compound & symmetry & functional & result \\
\hline
Zn$_{2}$Au$_{7}$Ag$_{3}$ & P2/m, #10 & r2SCAN meta-GGA & free-carrier plasma frequency 6.39 eV; r.m.s. Fermi speed 10.0 ×10⁵ m/s; interconnect figure of merit ρλ 12.8 ×10⁻¹⁶ Ω m²; lowest free-carrier plasma energy 4.74 eV; highest plasma frequency ω$_{p}$ in any direction 7.23 eV; electrical resistivity times electron mean free path (ρ·λ) for transport along the best axis 10.1 ×10⁻¹⁶ Ω m² \\
InRb$_{2}$I$_{3}$ & C2/m, #12 & r²SCAN+rVV10 & electric field gradient V$_{zz}$ at In 0.20 ×10²¹ V/m²; (V$_{xx}$ − V$_{yy}$)/V$_{zz}$ at the In site 0.08; In quadrupolar coupling constant C$_{Q}$ (absolute value) 3.78 MHz; highest pure quadrupole resonance frequency of indium 0.630 MHz \\